When Mn2Co3Pt3 (P-4m2) is calculated with DFT (PBE), the ΔH$_f$ is -0.1 eV per atom.
We ran DFT (PBEsol) on KLaRu2O6 (P4/mmm) (remark: doubtful: it includes the strain energy of another functional's geometry) and found that its ΔH$_f$ is -1.8 eV per atom.
When HfCoNiSi$_2$ (C2) is calculated with DFT (PBEsol), the magnetization M is 0.0 Bohr magnetons per atom.
When LiSr3IrO6 (R-3c) (+1% biaxial strain in the (0001) plane, other dimensions held) is calculated with DFT (PBEsol), the DOS within ~0.4 eV of E$_F$ is 0.401 states/eV per atom, the spin polarization around the Fermi energy is -48.52 %, the highest spin magnetic moment among all atomic sites is 1.074 μB, the strain energy per atom is 1.914 meV atom⁻¹ and the half-trace of the in-plane stress tensor (compression negative) is 2.594 GPa.
When CoNiTi2O6 (R3) is calculated with revPBE, the magnetization M is 0.5 Bohr magnetons per atom.
When Mg$_2$MnFe$_2$O$_5$ (P1) is calculated with r2SCAN meta-GGA, the highest spin magnetic moment among all atomic sites is 4.450 μB.
We ran DFT (PBEsol) on WReSe$_4$ (Cm) (+1.6% biaxial strain in the (100) plane) and found that its computed E$_{gap}$ is 0.0 eV.
We ran DFT (PBE) on Mn$_2$Ir$_2$SnSi (Pmn2$_1$) (-2% biaxial strain in the (001) plane) and found that its computed E$_{gap}$ is 0.0 eV.